Computed values

At the r²SCAN level, a W atom occupying a Zr lattice site in CHfNZr in R3m (on 1 of 7 sublattice sites) shows a lattice constant a of 3.243 Å, a lattice constant c of 15.95 Å, a mean distance from the doped site to its 6 nearest neighbours of 2.292 Å and a change in volume per atom of -1.431 %.
According to LDA, ordered Ge0.25Si0.75 in C2/m has a lattice constant a of 12.79 Å, a lattice constant b of 3.863 Å and a lattice constant c of 6.683 Å.
According to GGA-PBE, an ultrathin sheet of boron nitride has a lattice constant a of 2.511 Å, a mean distance to the nearest neighbour of 1.450 Å, a height between the outermost atoms of 0.000 Å and a mean distance from N to its 3 nearest neighbours of 1.450 Å.
At the GGA-PBEsol level, an ultrathin sheet of CdCl6Ti shows a lattice constant a of 6.431 Å and a height between the outermost atoms of 2.769 Å.